First-principles data

Crystal, Symmetry, System, Method, Average DOS within approximately ±0.2 eV of the Fermi level [states/eV per atom]
TaIrSi, Pnma, "(110) surface, 4.9 Å film", LDA, 0.544